{"compound": "reaction Ir(hfac)(CO)2* + H* → Ir(CO)2* + Hhfac* on Ir(211)", "system": "Hhfac: hexafluoroacetylacetone (enol), hfac: hexafluoroacetylacetonate", "method": "optB88-vdW//rev-vdW-DF2", "remark": "this method puts whole depositions too far uphill", "reaction energy E_rxn, non-interacting separate adsorbates [eV]": -0.34}
{"compound": "amorphous In-Ga-Zn oxide (In:Ga:Zn = 5:1:3)", "system": "Ga atom (bonded to 4 O; to 5 O without the defect; 3.56 Å from the defect) at an O vacancy holding one H (charge -1; as H on metal; the missing O was bonded to 2 In and 2 Zn; nearest metals In at 1.6 Å, In at 2.0 Å, Zn at 2.1 Å, Zn at 3.2 Å and Zn at 3.5 Å)", "method": "r²SCAN", "remark": "not checked against measurements; a learned potential made the glass; metals trap two of the electrons, and in HSE06 such forms are almost never as stable as charge +1; without the cell's charged background, about 0.2 eV higher per unit of positive charge; with the core hole its sign may differ", "initial-state Ga 1s core-level shift (CLS) from the mean Ga binding energy in the defect-free film [eV]": -0.19, "ΔEB(Ga 1s, initial state) with respect to the same site in the defect-free cell [eV]": 0.07}
{"compound": "amorphous In-Ga-Zn-O (In:Ga:Zn = 2:3:1)", "system": "Ga atom (bonded to 4 O; 2.61 Å from the defect) at interstitial H (charge +1; as a hydroxyl; nearest metals Ga at 2.3 Å, Ga at 2.6 Å, In at 2.6 Å, In at 3.0 Å and Ga at 3.0 Å)", "method": "r²SCAN", "remark": "such values missed their lab check; a learned potential made the glass", "NQCC C_Q for Ga-71 [MHz]": 9.1, "EFG asymmetry parameter η": 0.44}
{"compound": "(0001) surface of β-Si3N4 bearing 6.0 NH2 and 6.0 NH per nm²", "system": "one impact of a neutral 25 eV Ar atom, along the surface normal, aiming point 0.1 Å from the uppermost Si atom, trajectory missing H 0.9 Å above the top by 0.52 Å and N at the top by 0.98 Å, 0 K slab, depth d > 0 below the host's highest atom, d < 0 above it", "method": "r²SCAN molecular dynamics", "remark": "one trajectory, not a mean", "depth of the projectile at t = 1.2 fs [angstrom]": -3.78, "depth of the projectile at t = 7.1 fs [angstrom]": -3.13, "depth of the projectile at t = 13 fs [angstrom]": -2.48, "depth of the projectile at t = 19 fs [angstrom]": -1.86, "depth of the projectile at t = 25.7 fs [angstrom]": -1.25, "depth of the projectile at t = 34 fs [angstrom]": -0.64}
{"compound": "4H-silicon carbide", "system": "Mg replacing Si adjacent to vanadium replacing Si, 4H polytype, charge +1, spin 1, on the hexagonal site of Si and the quasi-cubic site of Si, about Cs symmetry, nucleus: Si with 4 C at 1.86 to 1.89 Å, 1.86 Å from the atom with the most spin, mean of 2 alike", "method": "HSE", "atomic spin population (Voronoi partitioning) [electrons]": 0.008, "s-orbital spin population in the atom's PAW sphere [electrons]": -0.003, "net p-electron spin within the atom's projector augmented-wave sphere [electrons]": -0.004, "Nd↑ − Nd↓ in the atom's PAW sphere [electrons]": 0.009}
{"compound": "germanium", "system": "Ti interstitial defect, at the measured lattice, charge +2, spin 1, about C3v symmetry, nucleus: Ti with 10 Ge at 2.57 to 2.93 Å, part of the defect and with the most spin", "method": "DD-PBE0 on HSE06 geometries", "atomic spin population (Voronoi partitioning) [electrons]": 1.339}
{"compound": "interstitial H in amorphous In-Ga-Zn oxide (In:Ga:Zn = 1:3:6)", "system": "154-atom sample no. 3", "method": "r²SCAN + transition-state theory", "remark": "a learned potential made the glass; the activation energy is too high, to judge by measurements", "trap-limited defect diffusivity at 300 °C as log10(D in cm²/s), EF at the CBM, trapping in charge state -1": -11.5}
{"compound": "indium phosphide", "system": "Mg replacing In adjacent to a P-on-In antisite, charge 0, spin 1/2, about C1 symmetry, nucleus: P with 3 In at 2.56 to 2.57 Å and 1 P at 2.64 Å, with the most spin", "method": "PBEsol on HSE06 geometries", "atomic spin population (Voronoi partitioning) [electrons]": 0.289}
{"compound": "B1 lead sulfide", "system": "Cl interstitial defect, each chemical potential set to the energy per atom of the pure element", "method": "HSE", "remark": "a lower state may be missing; not checked against measurements", "energy of formation for net charge -1 with the electron chemical potential at the VBM [eV]": 1.56}
{"compound": "anatase cell of 16 TiO2 units with 1 Zn and 2 Sb occupying Ti positions", "system": "lowest-energy config. found, stress σ = 0, s.g. C2, ideal anatase axes a ≤ b", "method": "GGA-PBEsol", "remark": "not checked against measurements", "lattice parameter a [angstrom]": 3.797, "b lattice parameter [angstrom]": 3.797, "c [angstrom]": 9.684, "formula unit volume Vfu [Å³]": 34.90}
{"compound": "NH3 adsorbed on the Mo(110) surface precovered with 3.6 × 10^14 PF3/cm²", "system": "cell cross-section 1.12 nm^2", "method": "rev-vdW-DF2", "shortest N-Mo distance (adsorbate N, surface Mo) [angstrom]": 2.27, "d(N–H) in the adsorbate [angstrom]": 1.03}
{"compound": "isolated Ga atom on free-standing monolayer 1H-MoS2 with one Re-for-Mo substitution", "system": "at the saddle point for penetration through the sheet", "method": "r²SCAN+rVV10", "closest Ga–Mo distance [angstrom]": 2.56, "energy required to deform the sheet [eV]": 6.36}
{"compound": "zinc-blende InSb", "space_group": "F-43m", "system": "I on Sb's site", "method": "r²SCAN+rVV10 with HSE06 band edges", "remark": "this method missed its lab check", "maximum stable charge state, q_max [e]": 2, "lowest charge state that is stable [e]": 0.00}
{"compound": "monoclinic zirconia", "system": "Te replacing O, charge -1, spin 1/2, on the O site with 3 Zr at a mean 2.09 Å, about C1 symmetry, nucleus: Zr with 7 O at 2.04 to 2.30 Å, 3.07 Å from the atom with the most spin", "method": "DD-PBE0 on HSE06 geometries", "remark": "hardly checked against measurements for such a metal; much of the isotropic part may be the PAW potential's error; the isotropic part is numerically unsure by about 3 MHz; the orbital term is left out, and may be large; the isotropic part lacks core polarization", "a_iso(⁹¹Zr) [MHz]": 34.2}
{"compound": "hexagonal lanthanum oxide", "space_group": "P-3m1", "system": "Sr replacing La, net spin moment: 2 μB for charge +1, 1 μB for charge 0", "method": "DD-r²SCAN", "remark": "the same atoms are lower as another defect; the host also self-traps holes; from an extrapolated curve; such barriers missed their lab check, and real ones can be far lower", "hole capture barrier Eb (classical, CCD, initial charge state q = 0) [eV]": 0.01, "activation barrier for capture of a hole at charge 0, Marcus model [eV]": 0.01}
{"compound": "H-covered GaP(001)-2×2", "system": "reaction Ga(CH3)3(g) + H* → Ga(CH3)2* + CH4(g) (exchange with a surface group; the molecule's C atom bonds to the surface group's H atom, and the rest of the molecule stays on the surface) at a surface P atom, one H on each dimer, 1.18 nm² cell", "method": "rev-vdW-DF2//r²SCAN+rVV10", "remark": "not checked against measurements", "ΔE_rxn from the separated reactants to the separated products [eV]": -0.97, "best-site reaction energy including product desorption, from separated reactants to separated products (best of the sites found) [eV]": -1.31, "E_rxn with the gaseous product still adsorbed, relative to the separated reactants [eV]": -1.13}
{"compound": "cuprite cuprous oxide", "system": "Mg replacing Cu adjacent to an O vacancy, charge -1, atom: O with 1 Mg at 1.90 Å and 3 Cu at 1.90 to 2.23 Å, part of the defect", "method": "r²SCAN ΔSCF", "remark": "such values missed their lab check", "O 1s core-level binding energy shift from the defect-free crystal [eV]": -3.01, "initial-state component of the oxygen 1s XPS chemical shift, referenced to the defect-free host [eV]": -2.73, "ΔEB(O 1s) due to final-state effects (vs. the pristine host) [eV]": -0.28}
{"compound": "a-Ga-Zn-O (cation ratio Ga:Zn = 1:5)", "system": "O atom (bonded to 1 Ga and 3 Zn at 1.86 to 2.10 Å), sample 6, generated by quenching, no defect introduced", "method": "r²SCAN with semicore states", "remark": "such values missed their lab check; a learned potential made the glass; the sign means little, as η is near 1", "¹⁷O quadrupole coupling constant (C_Q) [MHz]": 2.83}
{"compound": "clean amorphous Al2O3", "system": "surface Al atom (bonded to 4 O, and to P of the adsorbate; 1.2 Å below the adsorbate-free surface's top heavy atom) beside intact adsorbed PH3, surface coverage 0.90 nm⁻²", "method": "r²SCAN ΔSCF on r²SCAN+rVV10 geometries", "remark": "its lab check passed, but had no case like this; one small patch, and a learned potential made the glass", "Al 2p3/2 chemical shift referenced to the substrate's own Al 2p3/2 line [eV]": 0.21, "Al 2p3/2 initial-state shift vs. the substrate line [eV]": 0.22, "ΔBE_final(Al 2p3/2) vs. substrate peak [eV]": -0.01}
{"compound": "TiN(001)–monoclinic HfO2(010)–TiN(001) sandwich structure", "system": "added O atom (bonded to 5 Ti at 2.09 to 2.22 Å; 2.3 Å into the electrode from the electrode's outer plane) at interstitial O (2.3 Å into the electrode from the electrode's outer plane) in a stack", "method": "r²SCAN", "remark": "one small model of the interface; the stack has a lower, rebuilt form; includes a wider rearrangement of the stack; atoms move off their sites", "oxygen net charge from Bader partitioning of the ground-state density [e]": -1.40}
{"compound": "gas-phase reaction Rh(C2H4)2Cp + HBr = Rh(C2H4)2Br + CpH", "method": "PW6B95-D3(BJ)//ωB97X-D3(BJ)", "remark": "the same calculation in ωB97M-V missed its lab check on transition metals' reaction enthalpies", "enthalpy change of the reaction at 298 K [kJ mol⁻¹]": 70.5}
{"compound": "BF3 on the bare aluminum (111) surface", "system": "undissociated, 0.91 molecules/nm²", "method": "r²SCAN+rVV10", "remark": "this method missed its lab check", "binding energy to the surface (negative if bound) [eV]": -0.21}
{"compound": "a-In-Ga-O (cation ratio In:Ga = 1:1)", "system": "O atom (of a hydroxyl; neighbours In at 2.14 Å (which has 5 O), In at 2.19 Å (5 O), In at 2.34 Å (5 O); H at 1.020 Å; 1.02 Å from the defect) at interstitial H (charge -1; as a hydroxyl; nearest metals Ga at 2.5 Å, In at 2.5 Å, In at 2.7 Å, In at 2.7 Å and In at 2.8 Å)", "method": "r²SCAN ΔSCF", "remark": "a learned potential made the glass; it may ionize in a larger cell; metals trap two of the electrons, and in HSE06 such forms are almost never as stable as charge +1; includes a lasting rearrangement of the glass; without the cell's charged background, about 0.2 eV higher per unit of positive charge", "O 1s chemical shift in binding energy, referenced to the average of all O sites in the defect-free film [eV]": 1.00}
{"compound": "zircon-type hafnium silicate", "system": "Ag replacing Si", "method": "r²SCAN", "nearest-neighbor Ag-O distance (charge state +1) [angstrom]": 1.89, "silver displacement from the lattice site in the +1 charge state [angstrom]": 1.03, "nearest-neighbor Ag-O distance (charge state 0) [angstrom]": 1.88, "silver displacement from the lattice site in the 0 charge state [angstrom]": 0.48, "nearest-neighbor Ag-O distance (charge state -1) [angstrom]": 1.88, "silver displacement from the lattice site in the -1 charge state [angstrom]": 0.61}
{"compound": "titanium aluminide", "space_group": "P4/mmm", "system": "CuAu-type (L1₀), relaxed shear in the (111)[11-2] slip system", "method": "RPBE", "remark": "the same calculation in r2SCAN missed its lab check; in r2SCAN an instability sets in before the peak", "ideal shear strength (first maximum of the true stress) [GPa]": 5.35}
{"compound": "amorphous In-Ga oxide (In:Ga = 1:5)", "system": "Ga atom (with a share of the trapped electrons; neighbours O at 1.88, 1.97 and 2.03 Å; nearest metal Ga at 2.52 Å; 1.51 Å from the defect) at an O vacancy with one H 2.2 Å away (charge -1; as H on metal; the missing O was bonded to 3 Ga; the metals nearest to the vacant site are Ga at 1.5 Å, Ga at 1.6 Å, Ga at 2.2 Å, In at 3.2 Å and Ga at 3.4 Å)", "method": "HSE06 on r²SCAN geometries", "remark": "such values missed their lab check; a learned potential made the glass; metals trap two of the electrons, and in HSE06 such forms are almost never as stable as charge +1", "NQCC C_Q for Ga-71 [MHz]": 24.8, "EFG asymmetry parameter η": 0.71}
{"compound": "interstitial O defect at the 180° domain wall lying on (100) in the polar Pca21 phase of Hf0.5Zr0.5O2", "system": "tetragonal mode flipped across the wall, polar layers aligned, alternating cation planes along c, charge state -2, fractional position (0, 0, 0.5) in the non-polar parent cell, 1 defect per 51 Å² of wall, O passing through the cation plane as the wall moves", "method": "r²SCAN+rVV10", "remark": "not checked against measurements; the extra O can hold its layer partly reversed; the wall slides freely from some places; a well on the path isn't counted; uncorrected for its images' field, which can attract the wall", "Ea for domain-wall motion past the defect (overall, easy direction) [eV]": 0.488, "overall barrier to wall passage through the defect, higher-barrier direction [eV]": 0.532}
{"compound": "divanadium nitride", "space_group": "P-31m", "system": "Be replacing N, most stable of the symmetry-inequivalent sites, chemical-potential limits from the pure elements or the onset of spontaneous vacancies, other compounds neglected", "method": "RPBE on r²SCAN geometries", "remark": "not checked against measurements", "Be impurity formation energy in the V-rich limit, referenced to bulk Be [eV]": 1.42, "Be impurity formation energy in the N-rich limit, referenced to bulk Be [eV]": 3.96}
{"compound": "AlClI3* → AlClI2* + I* step on the (001) face of Al/Cu-terminated η2-CuAl, indexed with b < c < a", "method": "harmonic transition-state theory on r²SCAN+rVV10//rev-vdW-DF2", "remark": "the same calculation in rev-vdW-DF2 missed its lab check on barriers", "200 °C forward rate constant, log10(k/s⁻¹)": 12.1, "300 °C forward rate constant, log10(k/s⁻¹)": 12.1, "400 °C forward rate constant, log10(k/s⁻¹)": 12.1, "log10 of the reverse rate coefficient in s⁻¹ per surface site at 300 °C, for unit coverages of the reacting species": 10.2}
{"compound": "amorphous SiO2 between Mo(110) electrodes with 1.8 more O per nm²", "system": "Mo atom (bonded to 1 N at 2.14 Å, 8 Mo at 2.58 to 3.19 Å and 1 Si at 2.58 Å; bonded to the added N; in the electrode's outer plane) at N on O's site (1.5 Å outside the electrode's outer plane) in a stack", "method": "PBEsol ΔSCF on r²SCAN geometries", "remark": "atoms' shifts narrowly missed their lab check; one small model of the interface; the stack has a lower, rebuilt form", "EB(Mo 3d, with defect) − EB(Mo 3d, same atom without defect) [eV]": -0.16, "Mo 3d initial-state shift referenced to the same atom without the defect [eV]": -0.21, "final-state contribution to the Mo 3d core-level shift relative to the same atom without the defect [eV]": 0.05}
{"compound": "amorphous Ga2O3", "system": "O atom (bonded to 3 Ga; 2.63 Å from the defect) at an O vacancy (charge +2; the missing O was bonded to 3 Ga; nearest metals Ga at 2.3 Å, Ga at 2.3 Å, Ga at 2.5 Å, Ga at 3.1 Å and Ga at 3.1 Å)", "method": "r²SCAN", "remark": "such values missed their lab check; a learned potential made the glass", "¹⁷O quadrupole coupling constant (C_Q) [MHz]": 5.61, "EFG asymmetry parameter η": 0.44}
{"compound": "adsorbate-free Si0.5Ge0.5(100) with p(2×2) dimer buckling", "system": "one impact of a neutral 50 eV Ar atom, incident at 55° from the normal, on a line that passes 0.66 Å from Si 3.0 Å below the top and 1.91 Å from Si 1.8 Å below the top, slab at 0 K, at the moment of the greatest force on the projectile", "method": "PBEsol on r²SCAN geometries", "remark": "not checked against measurements; one trajectory, not a mean", "potential energy with respect to the substrate at rest and the projectile at infinite separation [eV]": 16.24}